According to rev-vdW-DF2 with HSE06 band edges, tantalum at an interstitial site ($\mathrm{Ta_{i}}$) in cubic La$_{2}$O$_{3}$ (Ia$\bar{3}$) (with the pure elements as reservoirs) (remark: a lower state may be missing; an unsure finite-size correction; not checked against measurements) has a defect formation enthalpy with the Fermi energy at midgap of 0.53 eV and a defect charge state q (E$_{F}$ at midgap) of 5 e. According to PW6B95-D3(BJ)//ωB97X-D3(BJ), the exchange reaction SiHCl(CH$_{3}$)$_{2}$(g) + SiH$_{4}$(g) → SiH$_{2}$ClCH$_{3}$(g) + SiH$_{3}$CH$_{3}$(g) (remark: not checked against measurements) has a heat of reaction ΔH at 298 K of 10.9 kJ mol⁻¹. At the r2SCAN+rVV10 level, the reaction CCTBA → CO* + C11H10Co2O5* (dissociative adsorption) on bare TiN(100) (1.16 nm² cell) shows a transition-state Bader charge of the reacting Ti atom of 1.88 e, a transition-state Bader charge of the reacting N atom of -1.71 e, a transition-state Bader charge of the reacting Co atom of 0.58 e and a transition-state Bader charge of the reacting C atom of 0.78 e. According to r2SCAN+rVV10, a wurtzite Al$_{0.67}$Sc$_{0.33}$N(0001) capacitor with short-circuited W(110) electrodes (8 cation planes thick, ordered alloy with zigzag chains of the rarer cation, bcc W strained to fit the film, abrupt single-domain model, with 1/3 N removed for each outermost cation at its top interface, polarized toward the top interface, planes counted from the interface that the polarization points away from) (remark: not checked against measurements) has an out-of-plane polar offset Δz(cation–anion) at cation plane 7 of 0.51 Å.